Simulation summary

Ba6IrS2Br3 [C2/m]
functional: HSE06
computed E_g (one spin channel): 2.74 eV

NaAl(SO4)2 [C2/m]
functional: r2SCAN shifted to the HSE06 gap
refractive index at 589 nm for light polarized almost perpendicular to the bc plane: 1.57
refractive index for 589 nm light polarised parallel to the b-axis: 1.58
principal index of refraction at λ = 589 nm with vibration direction 5° from c: 1.60